Relaxed structures from a DFT study of the P vacancy at the In core of the 30° Shockley partial in InP (F-43m)

They can include metastable forms and reference structures, such as a clean host or a free molecule. Learned potentials proposed many of the starting structures, and made any amorphous part.

The defect in the dipole's cell (In288P287, charge -3), relaxed in r2SCAN:
575
Lattice="22.3452 -20.4671 0.9988 21.172 20.4671 -0.9253 0 0 16.707" pbc="T T T"
P 13.011 9.81 -0.423
In 15.428 10.687 -0.315
In 29.925 10.682 -0.327
P 15.441 13.26 -0.331
P 17.902 6.387 -0.236
P 25.158 6.381 -0.182
In 20.32 7.23 -0.191
In 27.564 7.238 -0.23
P 20.296 9.787 -0.216
P 27.53 9.794 -0.243
In 22.71 10.641 -0.202
P 22.715 13.197 -0.171
In 17.873 14.085 -0.212
In 25.125 14.061 -0.198
P 22.825 2.97 -0.101
In 25.231 3.824 -0.114
P 17.931 16.645 -0.139
P 25.161 16.612 -0.116
In 20.359 17.493 -0.079
In 22.96 0.415 0.031
P 13.35 -0.428 0.069
In 28.033 -2.974 0.223
In 13.475 -2.975 0.251
In 11.153 -6.399 0.447
P 11.111 -3.87 0.426
P 32.979 -3.734 0.362
In 32.955 -6.309 0.469
P 8.748 -7.247 0.628
In 6.394 -2.962 0.753
In 35.413 -2.878 0.787
P 6.509 -0.413 0.946
In 4.145 0.438 0.968
P 42.805 -0.411 1.075
In 40.368 0.435 1.055
P 35.583 -0.368 1.306
P 4.416 2.991 1.257
In 6.883 3.79 1.342
P 6.93 6.366 1.438
In 35.914 3.915 1.562
P 35.964 6.464 1.596
In 9.365 7.197 1.612
P 11.882 2.923 1.737
P 33.514 3.129 1.74
In 31.154 7.316 1.742
In 11.796 10.677 1.652
P 9.792 -0.56 1.782
In 14.283 3.818 1.842
P 14.246 6.386 1.754
In 16.664 7.242 1.831
P 16.651 9.808 1.782
P 31.135 9.86 1.752
In 28.841 3.831 1.924
P 21.536 6.374 1.904
P 28.773 6.395 1.855
In 23.947 7.226 1.905
P 23.915 9.782 1.885
In 26.323 10.639 1.852
In 19.073 10.653 1.858
P 19.087 13.213 1.877
P 26.314 13.191 1.881
In 21.507 14.065 1.915
P 31.248 -0.454 2.042
P 19.19 2.973 1.95
P 26.441 2.972 1.979
In 21.603 3.817 1.976
P 21.562 16.623 1.999
In 23.983 17.488 1.986
P 16.91 -0.419 2.134
P 24.202 -0.44 2.115
In 19.321 0.419 2.112
In 26.606 0.416 2.091
In 12.063 0.371 2.151
P 19.497 -17.486 2.305
In 21.91 -16.631 2.256
P 22.001 -14.067 2.345
P 19.594 -7.232 2.349
In 22.006 -6.391 2.333
P 21.945 -3.835 2.253
In 17.072 -2.972 2.273
In 24.362 -2.994 2.263
In 17.2 -13.186 2.41
In 24.419 -13.218 2.353
P 24.449 -10.655 2.376
P 17.209 -10.63 2.429
In 19.617 -9.789 2.377
In 26.874 -9.818 2.42
P 26.865 -7.256 2.382
In 14.74 -6.371 2.428
P 14.673 -3.817 2.361
P 29.241 -3.844 2.354
In 31.662 -2.952 2.391
In 33.496 0.651 2.38
In 29.287 -6.4 2.453
In 9.92 -2.942 2.531
P 31.73 -10.688 2.556
In 12.37 -9.762 2.56
P 12.334 -7.206 2.563
P 34.165 -7.215 2.584
In 7.544 -6.412 2.733
In 36.599 -6.381 2.781
P 7.555 -3.878 2.811
P 36.651 -3.824 2.853
In 39.095 -2.996 2.981
P 2.953 -0.417 3.07
In 0.54 0.431 3.111
In 7.875 0.4 3.057
P 39.34 -0.45 3.216
In 36.957 0.383 3.354
P 8.103 2.949 3.461
P 37.083 2.966 3.611
P 10.581 6.314 3.732
In 34.772 7.296 3.694
In 10.565 3.723 3.752
P 32.348 6.522 3.832
In 12.998 7.21 3.825
P 13.008 9.786 3.76
In 32.389 3.99 3.857
P 17.892 6.375 3.931
In 27.57 7.241 3.945
P 20.289 9.784 3.947
P 27.532 9.796 3.935
In 15.434 10.636 3.872
In 29.935 10.669 3.86
P 15.46 13.197 3.877
P 15.529 2.969 3.964
P 30.043 2.971 4.006
In 17.95 3.815 4.019
P 25.163 6.378 3.994
In 20.31 7.225 3.979
In 22.703 10.641 3.969
P 22.713 13.2 3.996
In 17.884 14.047 3.979
In 25.125 14.062 3.977
P 22.83 2.968 4.073
In 25.234 3.819 4.062
P 17.946 16.603 4.071
P 25.173 16.62 4.061
In 20.368 17.47 4.107
P 27.744 -0.454 4.227
P 20.59 -0.433 4.188
In 15.655 0.416 4.215
In 22.993 0.414 4.195
In 30.133 0.391 4.175
P 23.115 -17.478 4.34
In 25.547 -16.628 4.344
In 20.721 -2.987 4.33
P 13.233 -0.428 4.337
In 18.301 -16.632 4.408
P 25.628 -14.064 4.444
In 20.797 -13.215 4.439
P 23.217 -7.247 4.431
In 18.378 -6.387 4.435
P 25.576 -3.852 4.374
P 18.317 -3.833 4.35
In 27.996 -2.999 4.418
P 18.389 -14.066 4.484
In 28.06 -13.227 4.512
P 20.819 -10.652 4.463
P 28.094 -10.658 4.523
In 16.002 -9.788 4.524
In 23.233 -9.806 4.461
P 15.974 -7.236 4.496
In 25.637 -6.409 4.459
P 32.986 -3.732 4.537
In 13.461 -2.974 4.459
P 13.596 -10.626 4.618
In 30.522 -9.804 4.627
P 30.536 -7.229 4.562
In 32.957 -6.315 4.647
In 11.122 -6.349 4.669
P 11.054 -3.778 4.684
P 8.738 -7.251 4.815
In 6.419 -2.996 4.93
In 35.459 -2.966 4.964
P 6.625 -0.437 5.134
In 4.211 0.432 5.166
In 33.592 0.655 5.173
P 42.884 -0.438 5.281
In 40.492 0.427 5.343
P 4.415 2.989 5.438
P 35.835 -0.479 5.487
In 6.862 3.822 5.523
P 6.921 6.386 5.618
In 35.957 3.886 5.73
P 35.982 6.437 5.759
In 9.36 7.197 5.793
In 11.795 10.666 5.829
P 11.83 2.881 5.928
P 33.567 3.102 5.919
P 14.228 6.351 5.938
P 31.137 9.832 5.94
In 14.262 3.781 6.026
P 28.77 6.389 6.032
In 16.657 7.199 6.009
In 31.159 7.286 5.951
P 16.657 9.758 5.962
In 19.075 10.62 6.036
In 26.314 10.634 6.027
P 19.2 2.977 6.122
In 21.611 3.822 6.149
In 28.837 3.829 6.077
P 21.532 6.379 6.076
In 23.944 7.227 6.076
P 23.905 9.783 6.059
P 19.103 13.176 6.056
P 26.299 13.186 6.063
In 21.514 14.047 6.095
P 31.482 -0.382 6.249
P 26.439 2.967 6.159
P 21.578 16.604 6.175
In 23.987 17.481 6.167
P 16.991 -0.437 6.256
P 24.188 -0.444 6.31
In 19.382 0.423 6.26
In 26.586 0.412 6.319
In 21.913 -16.626 6.44
P 21.939 -3.839 6.432
In 17.107 -2.99 6.436
In 24.354 -2.998 6.449
P 19.499 -17.482 6.49
P 21.999 -14.064 6.524
In 24.417 -13.213 6.532
P 19.591 -7.239 6.526
In 22.002 -6.395 6.513
P 14.72 -3.863 6.507
P 29.265 -3.822 6.528
In 12.091 0.38 6.527
In 17.211 -13.196 6.587
P 24.448 -10.65 6.554
P 17.209 -10.64 6.606
In 19.616 -9.796 6.555
In 26.873 -9.811 6.605
P 26.871 -7.246 6.562
In 14.764 -6.414 6.594
In 29.295 -6.384 6.631
In 31.692 -2.916 6.577
P 31.727 -10.692 6.736
In 12.388 -9.836 6.723
P 12.37 -7.29 6.691
P 34.161 -7.228 6.761
In 7.532 -6.433 6.922
In 9.93 -3.096 6.908
In 36.602 -6.421 6.971
P 7.523 -3.892 7.024
P 36.652 -3.872 7.048
In 39.082 -3.006 7.169
P 2.973 -0.425 7.237
In 0.582 0.433 7.299
In 7.642 0.425 7.341
P 39.301 -0.456 7.425
In 36.919 0.442 7.609
P 8.076 2.954 7.63
P 9.927 -0.63 7.762
P 37.087 2.994 7.824
P 10.57 6.308 7.912
In 34.789 7.219 7.888
P 13.003 9.777 7.938
In 10.556 3.72 7.96
In 32.4 3.86 8.042
P 32.37 6.422 8.011
In 12.99 7.203 8.006
In 15.441 10.595 8.045
In 29.916 10.655 8.032
P 15.485 13.143 8.039
P 15.56 2.971 8.135
P 17.898 6.386 8.118
In 27.558 7.227 8.121
P 20.286 9.784 8.137
P 27.519 9.782 8.109
In 17.897 14.02 8.148
P 22.829 2.968 8.25
P 30.018 2.994 8.182
In 17.972 3.831 8.194
In 25.234 3.82 8.239
P 25.151 6.377 8.169
In 20.316 7.229 8.16
In 22.701 10.636 8.152
P 22.702 13.191 8.187
In 25.112 14.05 8.165
P 17.988 16.57 8.214
In 30.272 0.454 8.333
P 25.134 16.601 8.254
In 20.391 17.466 8.278
P 13.526 -0.489 8.45
P 20.585 -0.433 8.376
P 27.856 -0.43 8.395
In 15.861 0.432 8.357
In 22.986 0.413 8.387
P 23.112 -17.476 8.527
In 25.542 -16.625 8.532
P 18.321 -3.842 8.533
In 20.723 -2.987 8.512
In 18.316 -16.635 8.608
P 25.623 -14.063 8.622
In 20.795 -13.214 8.621
P 20.819 -10.651 8.643
In 23.234 -9.801 8.641
P 23.223 -7.241 8.609
In 18.376 -6.399 8.616
In 25.645 -6.397 8.639
P 25.594 -3.838 8.552
In 13.552 -3.044 8.62
In 28.02 -2.981 8.596
P 18.389 -14.068 8.67
In 28.056 -13.235 8.706
P 28.088 -10.665 8.706
In 15.996 -9.817 8.708
P 15.975 -7.261 8.68
P 30.526 -7.237 8.74
P 32.962 -3.759 8.719
P 13.597 -10.687 8.804
In 30.515 -9.809 8.805
In 11.184 -6.562 8.824
In 32.946 -6.33 8.822
P 11.229 -4.053 8.834
P 8.742 -7.274 8.99
In 6.36 -2.988 9.136
In 35.427 -2.979 9.126
P 6.419 -0.44 9.379
In 4.072 0.448 9.397
P 42.899 -0.442 9.45
In 40.503 0.41 9.513
P 35.59 -0.465 9.572
P 4.399 2.995 9.629
In 6.868 3.788 9.731
P 6.922 6.361 9.806
P 9.986 -0.65 10.017
In 35.961 3.768 10.021
P 35.984 6.351 9.967
In 9.357 7.194 9.978
In 11.789 10.669 10.008
P 11.896 2.907 10.083
P 33.538 3.057 10.146
P 14.247 6.376 10.112
In 31.153 7.286 10.086
P 31.137 9.83 10.099
In 14.303 3.813 10.197
P 28.767 6.388 10.206
In 16.669 7.226 10.2
P 16.653 9.785 10.165
P 23.912 9.787 10.238
In 19.073 10.634 10.226
In 26.321 10.641 10.204
P 26.317 13.193 10.237
P 19.204 2.98 10.301
P 26.439 2.966 10.335
In 21.612 3.828 10.325
In 28.836 3.827 10.283
P 21.536 6.383 10.256
In 23.947 7.232 10.256
P 19.087 13.191 10.259
In 21.501 14.048 10.284
P 21.547 16.603 10.376
In 23.958 17.475 10.363
P 17.014 -0.433 10.478
P 24.222 -0.437 10.483
P 31.393 -0.416 10.476
In 12.267 0.381 10.475
In 19.395 0.429 10.462
In 26.637 0.413 10.476
In 21.9 -16.631 10.632
P 21.946 -3.836 10.612
In 17.127 -2.987 10.623
In 24.362 -2.992 10.626
P 19.491 -17.5 10.689
P 21.993 -14.069 10.705
In 24.412 -13.215 10.715
P 24.446 -10.652 10.733
In 19.609 -9.805 10.736
P 19.591 -7.245 10.708
P 26.871 -7.247 10.742
In 22.002 -6.394 10.692
P 14.746 -3.868 10.714
P 29.266 -3.825 10.71
In 17.196 -13.225 10.782
P 17.203 -10.663 10.791
In 26.872 -9.811 10.787
In 14.773 -6.418 10.777
In 29.295 -6.384 10.813
In 31.7 -2.939 10.784
P 31.724 -10.693 10.913
In 12.394 -9.855 10.906
P 12.393 -7.322 10.912
P 34.164 -7.227 10.934
In 9.997 -3.11 10.854
In 33.674 0.62 10.962
In 36.618 -6.463 11.112
In 7.55 -6.408 11.095
P 36.717 -3.945 11.132
P 7.572 -3.865 11.174
In 39.14 -3.058 11.309
In 7.875 0.333 11.415
P 2.879 -0.434 11.459
In 0.501 0.432 11.52
P 39.33 -0.507 11.575
In 36.804 -0.135 11.849
P 8.155 2.891 11.795
In 39.391 3.728 11.88
In 34.782 7.274 12.034
P 37.042 2.685 12.071
In 10.609 3.709 12.132
P 10.589 6.305 12.08
P 13.008 9.792 12.114
In 32.381 3.993 12.21
P 32.351 6.522 12.178
In 13.001 7.215 12.182
In 15.431 10.649 12.246
In 29.931 10.667 12.2
P 15.557 2.978 12.315
P 17.902 6.385 12.299
P 25.159 6.383 12.344
In 20.319 7.23 12.34
In 27.564 7.243 12.294
P 20.294 9.786 12.316
P 27.529 9.796 12.284
In 22.707 10.641 12.33
P 15.451 13.21 12.254
In 25.125 14.059 12.337
P 22.827 2.973 12.425
P 30.038 2.984 12.366
In 17.97 3.828 12.374
In 25.23 3.826 12.412
P 22.714 13.196 12.362
In 17.875 14.053 12.351
P 25.17 16.609 12.416
In 15.763 0.427 12.53
P 17.923 16.605 12.46
In 20.341 17.469 12.474
P 13.392 -0.449 12.608
P 20.596 -0.43 12.564
P 27.826 -0.432 12.602
In 22.994 0.419 12.552
In 30.24 0.417 12.588
P 23.11 -17.477 12.711
In 25.542 -16.618 12.722
P 18.328 -3.833 12.724
P 25.593 -3.839 12.732
In 20.729 -2.984 12.694
P 25.629 -14.054 12.803
In 20.766 -13.245 12.8
P 20.807 -10.672 12.822
In 23.222 -9.811 12.817
P 23.218 -7.247 12.788
In 18.382 -6.388 12.796
In 25.641 -6.399 12.817
In 13.507 -3.003 12.776
In 28.019 -2.984 12.776
P 18.362 -14.14 12.851
In 28.068 -13.231 12.89
P 28.109 -10.654 12.882
In 16.003 -9.794 12.883
P 15.981 -7.242 12.868
P 30.575 -7.192 12.909
P 33.116 -3.637 12.869
P 13.603 -10.649 12.988
In 30.535 -9.775 12.981
In 11.167 -6.439 12.979
In 33.003 -6.231 12.987
P 11.146 -3.906 12.967
In 35.652 -2.622 13.079
P 8.753 -7.258 13.161
In 6.401 -2.951 13.293
P 6.539 -0.414 13.486
In 4.166 0.424 13.513
P 42.802 -0.438 13.665
In 40.387 0.398 13.74
P 4.427 2.982 13.792
In 34.059 0.646 13.891
In 6.908 3.74 13.89
P 6.942 6.333 13.969
In 35.954 3.931 14.076
P 35.983 6.477 14.113
In 9.368 7.198 14.141
P 9.799 -0.581 14.181
In 11.799 10.698 14.176
P 11.892 2.909 14.273
P 33.552 3.163 14.27
P 14.249 6.379 14.288
In 31.151 7.312 14.285
P 16.659 9.793 14.336
P 31.136 9.853 14.284
In 14.291 3.811 14.377
In 28.824 3.846 14.431
P 21.539 6.38 14.434
P 28.766 6.404 14.381
In 16.668 7.232 14.373
In 23.95 7.23 14.433
P 23.916 9.786 14.415
In 19.079 10.639 14.401
In 26.325 10.643 14.381
P 19.097 13.194 14.429
P 26.32 13.193 14.412
P 19.201 2.98 14.481
P 26.429 2.974 14.507
In 21.611 3.824 14.505
In 21.511 14.056 14.455
P 21.564 16.61 14.54
In 23.979 17.48 14.518
P 16.971 -0.424 14.641
P 31.657 -0.316 14.627
In 19.364 0.427 14.631
In 26.571 0.418 14.647
P 24.176 -0.441 14.663
In 12.064 0.349 14.668
In 21.896 -16.625 14.801
P 21.942 -3.834 14.796
In 17.097 -2.977 14.797
In 24.357 -2.993 14.804
P 19.494 -17.505 14.866
P 21.995 -14.062 14.881
In 17.213 -13.181 14.935
In 24.413 -13.206 14.887
P 24.455 -10.642 14.906
In 19.617 -9.787 14.912
P 19.592 -7.23 14.89
P 26.892 -7.23 14.911
In 22.003 -6.39 14.871
P 14.707 -3.835 14.88
P 29.32 -3.79 14.873
In 31.759 -2.864 14.895
P 17.211 -10.625 14.967
In 26.882 -9.797 14.955
In 14.757 -6.386 14.952
In 29.321 -6.358 14.975
P 31.736 -10.683 15.083
In 12.384 -9.805 15.079
P 12.366 -7.262 15.069
P 34.162 -7.188 15.105
In 9.94 -2.942 15.054
In 7.549 -6.397 15.264
In 36.565 -6.268 15.283
P 7.562 -3.864 15.349
P 36.576 -3.683 15.323
In 39.019 -2.906 15.516
P 2.928 -0.427 15.586
P 38.949 -0.343 15.719
In 7.973 0.322 15.671
In 0.544 0.432 15.655
In 36.38 0.571 15.735
P 8.145 2.907 16.002
P 37.069 3.05 16.175
In 34.768 7.295 16.221
In 10.591 3.732 16.298
P 10.592 6.326 16.256
In 32.371 3.936 16.359
P 32.354 6.488 16.357
In 13.004 7.231 16.352
P 15.55 2.981 16.493
P 30.01 3.006 16.523
In 30.232 0.452 16.599
In 17.962 3.828 16.551
P 20.555 -0.43 16.746
P 27.824 -0.426 16.715
In 15.726 0.426 16.704
P 23.123 -17.477 16.87
In 25.554 -16.623 16.874
P 18.301 -3.825 16.901
P 25.607 -3.834 16.899
In 20.708 -2.984 16.87
In 18.295 -16.611 16.951
P 25.631 -14.059 16.969
P 18.391 -14.046 17.018
In 20.797 -13.203 16.975
In 28.071 -13.242 17.039
P 28.099 -10.668 17.049
P 20.827 -10.641 16.996
In 23.241 -9.796 16.993
P 15.96 -7.224 17.045
P 23.232 -7.236 16.961
In 18.367 -6.381 16.974
In 25.653 -6.393 16.986
In 15.991 -9.78 17.061
P 30.537 -7.227 17.09
P 13.583 -10.616 17.17
In 30.524 -9.802 17.152
